Computed values

formula; space group; functional; bulk modulus K [GPa]
tetragonal LaSn2Pb; P4/mmm, tetragonal; rev-vdW-DF2; 50
rhombohedral ordered NiHf0.5Ti0.5O3; R3, rhombohedral; DFT (r2SCAN); 188